## In3Ga3Se4Te2 in #8, ultrathin sheet, 1 layer
rev-vdW-DF2 results
remark: doubtful
valence band maximum below the vacuum level: 5.61 eV

## Li2O, (311) thin film, about 14 Å thick
DFT (r2SCAN) results
valence band maximum below the vacuum level: 4.36 eV

## Si2GeSn in Ama2, (100) surface, 8.0 Å film, hydrogen-capped
DFT (r2SCAN) results
valence band maximum below the vacuum level: 4.71 eV

## CdHg4Se2Te3 (11-20) surface in #160, 9.0 Å film
HSE12s results
remark: doubtful: the cells may differ in a second way, such as a distortion that only some of them made, so their differences needn't come from the stated change
valence band maximum below the vacuum level: 5.67 eV

## Ruddlesden-Popper Rb3Cd2Cl7 (100) surface, 7.8 Å film
DFT (r2SCAN) results
valence band maximum below the vacuum level: 6.36 eV

## SrTiN2 (100) surface in #129, 5.8 Å film
hybrid DFT (HSE06) results
valence band maximum below the vacuum level: 3.84 eV

## Na2InGaSe4 in I-4, (100) surface, 6.7 Å film
HSEsol results
valence band maximum below the vacuum level: 5.93 eV

## Ba2Sn3O8 in C2/m, (110) surface, 11.4 Å film
DFT-LDA results
valence band maximum below the vacuum level: 5.24 eV

## InAl2P2As in Cm, (010) surface, 10.0 Å film
HSEsol results
valence band maximum below the vacuum level: 5.97 eV

## ScIn3AlN5 in Imm2, (100) surface, 6.9 Å film
DFT-LDA results
valence band maximum below the vacuum level: 5.12 eV

## HfPtSe2Te2, ultrathin sheet
DFT-LDA results
remark: doubtful
valence band maximum below the vacuum level: 5.10 eV

## α-BaCu2S2 (001) surface, 10.2 Å film
r2SCAN+D4 results
valence band maximum below the vacuum level: 2.69 eV